Compound, Case, Theory, Remark, Result
"Na–Ru pair (neutral atoms, isolated)", "lowest state identified, atoms colliding head-on, vs. initial relative kinetic energy", scalar-relativistic LDA, not checked against measurements, distance of closest approach (at 1 eV) 1.853 Å; distance of closest approach (at 3 eV) 1.696 Å; distance of closest approach (at 10 eV) 1.446 Å; distance of closest approach (at 30 eV) 1.216 Å; distance of closest approach (at 100 eV) 0.948 Å; distance of closest approach (at 300 eV) 0.705 Å
an isolated pair of neutral Ca and In atoms, "lowest electronic state found, head-on collision, by centre-of-mass energy", scalar-relativistic PBE0, not checked against measurements, distance of closest approach (at 1 eV) 2.340 Å; distance of closest approach (at 3 eV) 2.095 Å; distance of closest approach (at 10 eV) 1.757 Å; distance of closest approach (at 30 eV) 1.439 Å; distance of closest approach (at 100 eV) 1.107 Å; distance of closest approach (at 300 eV) 0.835 Å
"Cs–Ir pair (neutral atoms, isolated)", "lowest state identified, atoms colliding head-on, vs. initial relative kinetic energy", scalar-relativistic LDA, "not checked against measurements; lacks spin-orbit coupling, which matters here", distance of closest approach (at 1 eV) 1.886 Å; distance of closest approach (at 3 eV) 1.823 Å; distance of closest approach (at 10 eV) 1.684 Å; distance of closest approach (at 30 eV) 1.500 Å; distance of closest approach (at 100 eV) 1.255 Å
"Al–Sn pair (neutral atoms, isolated)", "lowest state identified, atoms colliding head-on, vs. initial relative kinetic energy", scalar-relativistic LDA, not checked against measurements, distance of closest approach (at 1000 eV) 0.535 Å
"V–Mn pair (neutral atoms, isolated)", "lowest state identified, atoms colliding head-on, vs. initial relative kinetic energy", scalar-relativistic LDA, not checked against measurements, distance of closest approach (at 1000 eV) 0.506 Å; distance of closest approach (at 3000 eV) 0.3409 Å
"Ca–Re pair (neutral atoms, isolated)", "lowest state identified, atoms colliding head-on, vs. initial relative kinetic energy", scalar-relativistic MP2, not checked against measurements, distance of closest approach (at 300 eV) 0.845 Å
an isolated pair of neutral Kr and Xe atoms, "lowest electronic state found, head-on collision, by centre-of-mass energy", scalar-relativistic r2SCAN, this method missed its lab check on noble gases' repulsion below 80 eV, distance of closest approach (at 1 eV) 2.841 Å; distance of closest approach (at 3 eV) 2.487 Å; distance of closest approach (at 10 eV) 2.070 Å; distance of closest approach (at 30 eV) 1.672 Å; distance of closest approach (at 100 eV) 1.273 Å; distance of closest approach (at 300 eV) 0.962 Å
an isolated pair of neutral Co and Pt atoms, "lowest electronic state found, head-on collision, by centre-of-mass energy", scalar-relativistic r2SCAN, not checked against measurements, distance of closest approach (at 300 eV) 0.862 Å; distance of closest approach (at 1000 eV) 0.651 Å; distance of closest approach (at 3000 eV) 0.4757 Å
"Lu–Ir pair (neutral atoms, isolated)", "lowest state identified, atoms colliding head-on, vs. initial relative kinetic energy", scalar-relativistic MP2, "not checked against measurements; lacks spin-orbit coupling, which matters here; less sure, as one determinant describes the pair poorly", distance of closest approach (at 100 eV) 1.186 Å
"Xe–Tl pair (neutral atoms, isolated)", "lowest state identified, atoms colliding head-on, vs. initial relative kinetic energy", scalar-relativistic PBE0, "not checked against measurements; lacks spin-orbit coupling, which matters here", distance of closest approach (at 1 eV) 2.675 Å; distance of closest approach (at 3 eV) 2.357 Å; distance of closest approach (at 10 eV) 1.988 Å; distance of closest approach (at 30 eV) 1.658 Å; distance of closest approach (at 100 eV) 1.324 Å
"Al–Fe pair (neutral atoms, isolated)", "lowest state identified, atoms colliding head-on, vs. initial relative kinetic energy", scalar-relativistic r2SCAN, not checked against measurements, distance of closest approach (at 1000 eV) 0.4381 Å; distance of closest approach (at 3000 eV) 0.2897 Å
an isolated pair of neutral Cu and W atoms, "lowest electronic state found, head-on collision, by centre-of-mass energy", scalar-relativistic LDA, not checked against measurements, distance of closest approach (at 300 eV) 0.858 Å; distance of closest approach (at 1000 eV) 0.649 Å; distance of closest approach (at 3000 eV) 0.4753 Å
"Al–Te pair (neutral atoms, isolated)", "lowest state identified, atoms colliding head-on, vs. initial relative kinetic energy", scalar-relativistic ωB97M-V, not checked against measurements, distance of closest approach (at 1 eV) 1.841 Å; distance of closest approach (at 3 eV) 1.759 Å; distance of closest approach (at 10 eV) 1.585 Å; distance of closest approach (at 30 eV) 1.340 Å; distance of closest approach (at 100 eV) 1.033 Å; distance of closest approach (at 300 eV) 0.790 Å
"B–Rh pair (neutral atoms, isolated)", "lowest state identified, atoms colliding head-on, vs. initial relative kinetic energy", scalar-relativistic PBE0, not checked against measurements, distance of closest approach (at 1000 eV) 0.3823 Å; distance of closest approach (at 3000 eV) 0.2428 Å
"Br–Tc pair (neutral atoms, isolated)", "lowest state identified, atoms colliding head-on, vs. initial relative kinetic energy", scalar-relativistic ωB97M-V, not checked against measurements, distance of closest approach (at 1000 eV) 0.636 Å; distance of closest approach (at 3000 eV) 0.4587 Å
"Ca–La pair (neutral atoms, isolated)", "lowest state identified, atoms colliding head-on, vs. initial relative kinetic energy", scalar-relativistic LDA, not checked against measurements, distance of closest approach (at 1000 eV) 0.605 Å; distance of closest approach (at 3000 eV) 0.4217 Å
"S–Cd pair (neutral atoms, isolated)", "lowest state identified, atoms colliding head-on, vs. initial relative kinetic energy", scalar-relativistic r2SCAN, not checked against measurements, distance of closest approach (at 1000 eV) 0.562 Å; distance of closest approach (at 3000 eV) 0.382 Å
"Na–Ge pair (neutral atoms, isolated)", "lowest state identified, atoms colliding head-on, vs. initial relative kinetic energy", scalar-relativistic Hartree-Fock, not checked against measurements, distance of closest approach (at 1000 eV) 0.444 Å; distance of closest approach (at 3000 eV) 0.2923 Å
"P–S pair (neutral atoms, isolated)", "lowest state identified, atoms colliding head-on, vs. initial relative kinetic energy", scalar-relativistic ωB97M-V, not checked against measurements, distance of closest approach (at 1 eV) 1.484 Å; distance of closest approach (at 3 eV) 1.439 Å; distance of closest approach (at 10 eV) 1.330 Å; distance of closest approach (at 30 eV) 1.163 Å; distance of closest approach (at 100 eV) 0.901 Å; distance of closest approach (at 300 eV) 0.638 Å
"Si–Sn pair (neutral atoms, isolated)", "lowest state identified, atoms colliding head-on, vs. initial relative kinetic energy", scalar-relativistic MP2, not checked against measurements, distance of closest approach (at 1000 eV) 0.549 Å; distance of closest approach (at 3000 eV) 0.3714 Å
"Zn–W pair (neutral atoms, isolated)", "lowest state identified, atoms colliding head-on, vs. initial relative kinetic energy", scalar-relativistic ωB97M-V, not checked against measurements, distance of closest approach (at 300 eV) 0.872 Å; distance of closest approach (at 1000 eV) 0.655 Å; distance of closest approach (at 3000 eV) 0.4805 Å
"Cl–Ge pair (neutral atoms, isolated)", "lowest state identified, atoms colliding head-on, vs. initial relative kinetic energy", scalar-relativistic Hartree-Fock, not checked against measurements, distance of closest approach (at 1 eV) 1.696 Å; distance of closest approach (at 3 eV) 1.622 Å; distance of closest approach (at 10 eV) 1.465 Å; distance of closest approach (at 30 eV) 1.257 Å; distance of closest approach (at 100 eV) 0.975 Å; distance of closest approach (at 300 eV) 0.723 Å
an isolated pair of neutral Zn and Pd atoms, "lowest electronic state found, head-on collision, by centre-of-mass energy", scalar-relativistic ωB97M-V, not checked against measurements, distance of closest approach (at 1000 eV) 0.615 Å; distance of closest approach (at 3000 eV) 0.4452 Å
"Ne–Ir pair (neutral atoms, isolated)", "lowest state identified, atoms colliding head-on, vs. initial relative kinetic energy", scalar-relativistic ωB97M-V, not checked against measurements, distance of closest approach (at 300 eV) 0.732 Å; distance of closest approach (at 1000 eV) 0.521 Å; distance of closest approach (at 3000 eV) 0.3563 Å